Task: estimate the r2SCAN+rVV10 result for the reaction O-H* + O-Y(OH)2* → (O)2Y(OH)* + H2O (condensation; following O-H* + YCp3 → O-Y(C5H5)2* + CpH and then O-Y(C5H5)2* + H2O → O-Y(C5H5)(OH)* + CpH and then O-Y(C5H5)(OH)* + H2O → O-Y(OH)2* + CpH; the grafted Y is bonded to two O and one OH of the surface) on a-SiO$_{2}$ slab with a surface OH concentration of 4.1 per nm² (calculated in a cell of 1.45 square nanometers) (remark: a surface group had already gained or lost an atom, unlike in the equation; one patch of a glass that a learned potential made; the starting fragment isn't quite the equation's).
Answer: saddle-point distance R(H···O) of the bond formed in the reaction 1.35 Å, saddle-point distance R(Y···O) of the bond formed in the reaction 2.46 Å, saddle-point distance R(O···H) of the bond broken in the reaction 1.11 Å, saddle-point distance R(Y···O) of the bond broken in the reaction 2.25 Å and lower limit of the transition-state imaginary vibrational frequency 359 cm⁻¹

Q: What does one-shot HSE06 on r2SCAN+rVV10 orbitals and geometries give for a free-standing (010) film of 6 cation layers cut from polar orthorhombic (Pmn21) HfO2 (indexed on a 3.4 × 5.1 × 3.8 Å cell, with 2 H2O taken up on each face per 26 Å² cell) (remark: not checked against measurements; sensitive to the arrangement of H)?
A: The shift in bulk-based ionization potential from the bare-slab value (averaged over both surfaces) is -1.99 eV.

Q: What does transition-state theory on PBEsol with r2SCAN+rVV10's prefactor give for a single Sn adatom on bare AlN(10-10) (remark: the same calculation in r2SCAN+rVV10 missed its lab check on barriers; assumes that the spin changes freely along the path)?
A: The hopping rate per path in the easiest direction at 25 °C is 1.4e+07 s⁻¹, the hopping rate per path in the easiest direction at 100 °C is 1.7e+08 s⁻¹, the hopping rate per path in the easiest direction at 250 °C is 2.9e+09 s⁻¹ and the hopping rate per path in the easiest direction at 400 °C is 1.4e+10 s⁻¹.